LaScPd2InGa (space group P2/m); DFT-r2SCAN; atomic volume 21.3 Å³ per atom